First-principles data

According to HSEsol, the CaSbO4(110) surface (No. 2) (11.4 Å thick layer) has a calculated electronic band gap of 4.22 eV. According to r2SCAN, FeAsSb (No. 10) has an average volume per atom of 17.5 Å3/atom. According to PET-OMat-S (machine-learned potential), TiNbNi2 (No. 74) has a VRH shear modulus G of 58.96 GPa, an aggregate Young's modulus Y (VRH) of 157.9 GPa, a maximum zone-centre vibrational frequency of the computational cell of 264.0 cm-1, a mixing energy relative to TiNi and NbNi in the P4/nmm structure of -27.69 meV/atom, a Hill-averaged Poisson ratio of 0.339 and a polycrystalline longitudinal elastic wave velocity v_l of 5.649 km/s. According to r2SCAN-L, a Ga-for-Si substitution in Sc2Ni2Si (No. 71) (25% Ga substitution) has a DOS near E_F (about ±0.4 eV) of 0.746 states/eV per atom. According to BLYP, a Zn-for-Mg substitution in double perovskite Ba2MgMoO6 (1 of 4 replaced) (remark: doubtful: it includes the strain energy of another functional's geometry) has a substitution energy E_sub of 2.92 eV. According to PET-OMat-S (machine-learned potential), Ag2Cu2In (No. 166) (remark: without LO-TO splitting) has an ω_max(Γ) of 220 cm-1. At the HSE06 level, the HfNbN2(100) surface (No. 57) (12.2 Å thick layer) shows a WF of 4.08 eV. According to PBEsol, TiNbC (R3m) has a DOS near E_F (about ±0.2 eV) of 0.731 states/eV per atom and an average electron speed at the Fermi level of 3.333 10⁵ m/s.